First-principles data

crystal	symmetry	case	method	remark	result	experimental value
chalcopyrite zinc germanium arsenide	-	Fe(Zn) defect, sublattice concentration 1/8	TASK	-	total spin moment ms of the cell 3.997 μB; maximum local spin moment 3.442 μB	-
MgHgSe2	P1	-	DFT-LDA	-	calculated largest spacing between adjacent energy levels near the Fermi level 0.896 eV; calculated E_gap (HOMO-LUMO) 0.896 eV	-
K2CuVS4	Fddd	As substituting for S, 1 in 16	HSE06 hybrid DFT	-	calculated largest spacing between adjacent energy levels near the Fermi level 1.139 eV; calculated E_gap (HOMO-LUMO) 1.139 eV; total spin moment ms of the cell 1 μB; maximum local spin moment 0.344 μB	-
yttrium nickelate (YNiO3)	Pnma	(100) surface plane, thickness t = 5.5 Å	r2SCAN meta-GGA	-	electron affinity χ 5.50 eV	-
AgCrTiS4	I2_12_12_1	Ag(Cr)⁰ defect, 28-atom simulation cell	r2SCAN meta-GGA	doubtful: the moment doesn't fit the electron count, so bands are partly filled on this k-mesh	calculated E_gap (HOMO-LUMO) 0.000 eV	-
La2Pd4Ga3Al	P-4m2	Va(Pd)⁰ defect (site 3 of 3), 30-atom simulation cell	HSEsol	-	average DOS within approximately ±0.4 eV of the Fermi level 0.563 states/eV per atom	-
Hf4NiGe4	C2/m	(110) surface plane, thickness t = 13.8 Å	DFT (PBEsol)	-	average DOS within approximately ±0.2 eV of the Fermi level 0.612 states/eV per atom	-
CaAu3Sn3	P21/m	(010) surface, 7.0 Å film	r2SCAN+SOC	-	average DOS within approximately ±0.2 eV of the Fermi level 0.272 states/eV per atom	-
ZnTe	Pmmn	(010) surface, 19.8 Å film	PBEsol+D3(BJ)	doubtful: it includes the strain energy of another functional's geometry	E_surf 0.38 J/m²	ZnTe (F-43m): surface energy = 0.56 J/m² ((110) face, fracture energy, fracture experiments)
TaW2MoSe8	Cm	neutral W vacancy (site 2 of 2), 24-atom cell	N12	-	average DOS within approximately ±0.4 eV of the Fermi level 0.272 states/eV per atom	-
Ir3Zn7	P-1	Al(Zn) defect (site 4 of 4), sublattice concentration 1/21	r2SCAN meta-GGA	-	energy of substitution -0.51 eV	-
Ba2Pd4ZnIn3	C222	-	optB88-vdW	-	average DOS within approximately ±0.4 eV of the Fermi level 0.525 states/eV per atom	-
Pt3Pd7	P-1	In substituting for Pd (site 1 of 4), 1 in 21	HISS	-	average DOS within approximately ±0.4 eV of the Fermi level 0.929 states/eV per atom	-
La4AgZn3	P4/mmm	Sc substituting for La (next to 4 Ag, 6 La and 4 Zn), 1 in 16	DFT-LDA	-	average DOS within approximately ±0.4 eV of the Fermi level 0.953 states/eV per atom	-
Ga2SiS	I-42d	-	MACE-MPA-0 (machine-learned potential)	without LO-TO splitting	top zone-centre optical mode 311 1/cm	-
Na2Li2ZrS2O2	C2/m	-	DFT (PBEsol)	-	formation enthalpy -1.85 eV/atom	-